Simulation summary

* Ge3Sb2Se3Te3 [#12], +2.4% biaxial strain in the (001) plane: MACE-MPA-0 (machine-learned potential) energy relative to the unstrained structure 8.248 meV/atom, half-trace of the in-plane stress tensor (compression negative) 1.918 GPa
* GeSi5N8 [I-4], -3% uniaxial strain along [110]: PET-MAD-S 1.6 (machine-learned potential) energy relative to the unstrained structure 10.52 meV/atom, σ (uniaxial, tension positive) -11.36 GPa
* HfTi2TaN4 [P3m1], +1.8% shear strain between [0001] and [1-100]: PET-OMAD-S (machine-learned potential) energy relative to the unstrained structure 1.248 meV/atom, stress in shear 2.139 GPa
* HMnO2 [P21/c], +3% uniaxial strain along [100]: PET-OMat-S (machine-learned potential) energy relative to the unstrained structure 3.620 meV/atom, σ (uniaxial, tension positive) 4.428 GPa
* α-magnesium metal, -1.2% biaxial strain in the (11-20) plane: MACE-MPA-0 (machine-learned potential) energy relative to the unstrained structure 1.408 meV/atom, half-trace of the in-plane stress tensor (compression negative) -0.823 GPa
* zincblende boron nitride, -1.5% uniaxial strain along [111]: LDA energy relative to the unstrained structure 4.226 meV/atom, σ (uniaxial, tension positive) -15.89 GPa
* TiRuIrAl [P4mm], +3.6% biaxial strain in the (110) plane, other dimensions held: PBE energy relative to the unstrained structure 53.78 meV/atom, half-trace of the in-plane stress tensor (compression negative) 15.41 GPa
* half-Heusler BiCoZr, -0.5% uniaxial strain along [001]: PBE energy relative to the unstrained structure 0.335 meV/atom, σ (uniaxial, tension positive) -1.064 GPa